formula, space group, theory, m_e* (DOS) [m_0], N_c at 300 K [per cm³], energy separation to the next conduction band [eV], effective mass (holes) [m_0], hole density-of-states effective mass [m_0], valence band effective density of states N_v at 300 K [per cm³]
DyCoH6, R-3m, r²SCAN, 2.3, 8.7e+19, 2.74, 0.50, 0.88, 2.1e+19